DFT-HSE06 predicts that chalcopyrite CdGeAs2 (I-42d) has a magnetic moment of 0.00 Bohr magnetons per atom. r2SCAN+rVV10 gives LiSr2Ge3 (No. 70) an elastic shear modulus of 36 GPa and an elastic modulus of 85 GPa. DFT-r2SCAN predicts that the (001) facet of PtGe2 (No. 58) has a vacuum work function of 4.71 eV. r2SCAN+rVV10 predicts that SnBiSb (No. 129) has a density of 8.21 g/cc, a cohesive energy per atom of 2.89 eV per atom and a total DOS at the Fermi energy of 0.425 per eV per atom. DFT-r2SCAN predicts that YCu3Be2 (P6/mmm) has a density of 6.21 g/cc, a ΔE vs. competing phases of 15 meV per atom, a cohesive energy per atom of 4.09 eV per atom and a total DOS at the Fermi energy of 0.48 per eV per atom. DFT-r2SCAN gives YBiGaSbO7 (No. 74) a heat of formation of -2.19 eV per atom. r2SCAN+rVV10 gives the (110) facet of Ag3AsSe4 (No. 31) a surface energy of 0.35 J/m^2. DD-r2SCANH with spin-orbit coupling gives CsAlS2 (No. 15) a DD-r²SCANH E_g(min. direct) − E_g(fundamental) of 0.00 eV. r2SCAN+rVV10 predicts that RbB4N4 (No. 187) has a volume of 18.0 Å^3/atom. DFT-r2SCAN gives Cu6Cd3Sb4S12 (R3) (temperature: 300) a c-axis lattice thermal conductivity at 300 K from the Boltzmann transport equation with r2SCAN of 2.52 W/m-K. r2SCAN+U predicts that Ni3O4 (No. 65) (temperature: 300) (remark: without scattering by spins) has a lattice thermal conductivity along the most conductive direction at 300 K (BTE, r2SCAN+U) of 35.48 W/m-K, a r2SCAN+U BTE mean phonon thermal conductivity at 300 K neglecting phonon-isotope scattering of 24.67 W/m-K, a BTE-calculated LTC along the a axis at 300 K using r2SCAN+U of 17.45 W/m-K, a lattice contribution to the thermal conductivity along b at 300 K (Peierls–Boltzmann equation, r2SCAN with a Hubbard U correction) of 18.20 W/m-K and a r²SCAN+U Boltzmann transport lattice thermal conductivity κ_lat along [001] at 300 K of 35.48 W/m-K. r2SCAN+rVV10 gives Ag2CdGeTe4 (No. 82) a heat of formation of -0.17 eV per atom. DFT-r2SCAN gives Ti3Be7Si2 (No. 8) a volume of 10.7 Å^3/atom. DFT-PBEsol gives Y6BeI12 (No. 148) a density of 4.91 g/cc and a ΔE vs. competing phases of 52 meV per atom. DFT-r2SCAN gives SnGe2O6 (No. 136) a volume of 10.2 Å^3/atom. phonons at Γ and the response to a field (r2SCAN) gives Rh7As5Se11 (R3) (temperature: 600, bands: hse06, carriers: electrons, doping: 19) a static dielectric constant used in AMSET of 21.6 and an effective polar-optical-phonon (POP) energy of 27 meV. DFT-r2SCAN gives RbMnN2 (No. 64) a density of 4.11 g/cc, a ΔE vs. competing phases of 6 meV per atom, a cohesive energy per atom of 3.75 eV per atom and a total DOS at the Fermi energy of 0.20 per eV per atom. AMSET, without screening, in r2SCAN with spin-orbit coupling gives AuAsTe (No. 15) (temperature: 600, carriers: holes, doping: 19) a Seebeck coefficient calculated with AMSET at 600 K and a hole concentration of 10¹⁹ cm⁻³ of 376 μV/K. DFT-HSE06 predicts that Cd3N2 (No. 206) (no spin) has a heat of formation of 0.60 eV per atom. Experiment gives Cd3N2 (Ia-3) a formation enthalpy of 39.8 kcal/mol (298 K). DFT-HSE06 gives In2GeTe (No. 122) a calculated direct band gap of 0.50 eV and a calculated E_g^SOC of 0.31 eV. DFT-r2SCAN gives Li4CoGa2 (No. 166) an elastic shear modulus of 32 GPa and an elastic modulus of 76 GPa. r2SCAN+rVV10 predicts that BaPtBi (P-6m2) has a density of 9.75 g/cc, a ΔE vs. competing phases of 10 meV per atom, a cohesive energy per atom of 4.50 eV per atom and a total DOS at the Fermi energy of 0.65 per eV per atom. DFT-r2SCAN gives BaSi(PO4)2 (C2/m) a heat of formation of -2.83 eV per atom. r2SCAN+rVV10 predicts that the (11-28) facet of MgTe (No. 194) has a surface energy of 0.53 J/m^2.